## dissociation of adsorbed CH3CH(CH3)OH into adsorbed CH3C(CH3)OH and H on the Ir(111) surface precovered with 1.9 MeCp ligands per nm², 1.61 nm² of surface per periodic cell
rev-vdW-DF2 results
C-H distance in the transition state (breaking bond): 1.63 Å
magnitude of the transition state's imaginary frequency (rigid slab): 786 cm-1
net Bader charge on the adsorbate in the transition state: 0.06 e
zero-point correction to the forward barrier: -0.18 eV

## reaction Rh(MeCp)(chd)* → Rh(cyclo[C(CH2)CHCHCHCH])(chd)* + H* on Rh(111) precovered with 5.7 NH per nm², 1.57 nm² cell, chd: 1,3-cyclohexadiene
rev-vdW-DF2 results
remark: the barrier may be far too high, as the path may not begin at the reactant's lowest pose
C-H distance in the transition state (breaking bond): 1.42 Å
magnitude of the transition state's imaginary frequency (rigid slab): 836 cm-1
net Bader charge on the adsorbate in the transition state: -0.02 e
zero-point correction to the forward barrier: -0.21 eV

## reaction Ru(EtCp)(dmpd)* → Ru(CH3C(CH2)CHC(CH2)CH2)(EtCp)* + H* on Ru(10-15) precovered with 11.8 H per nm², 1.69 nm² cell, dmpd: 2,4-dimethylpentadienyl
rev-vdW-DF2 results
C-H distance in the transition state (breaking bond): 1.57 Å
magnitude of the transition state's imaginary frequency (rigid slab): 741 cm-1
net Bader charge on the adsorbate in the transition state: -0.09 e
zero-point correction to the forward barrier: -0.17 eV